Calculated properties

With transition-state theory on r2SCAN+rVV10, we obtain for SiH3Cl adsorbed on SiOCH model surface of methylated a-SiO2 (2.8 Si-CH3/nm², 1.4 OH/nm²) (cell footprint 1.45 nm²) (remark: not checked against measurements; one patch of a glass that a learned potential made; the slab may have a lower form) an Arrhenius activation energy of molecular desorption at 250 °C of 0.31 eV, a log10 of the prefactor of molecular desorption in s⁻¹ at 250 °C of 15.2, a log10 of the rate constant for non-dissociative desorption in s⁻¹ at 150 °C of 11.5, a log10 of the rate constant for non-dissociative desorption in s⁻¹ at 250 °C of 12.2, a log10 of the rate constant for non-dissociative desorption in s⁻¹ at 350 °C of 12.7 and a log10 of the rate constant for non-dissociative desorption in s⁻¹ at 450 °C of 13.0.